Calculated properties

Formula & Space group & Method & Remark & Energy of mixing from LaPtI and LaPtBr in the P-3m1 structure [meV/atom] \\
\hline
monoclinic Br$_{3}$ILa$_{4}$Pt$_{4}$ & No. 8 & HSE06+D3(BJ) & doubtful: it includes the strain energy of another functional's geometry & 2.940 \\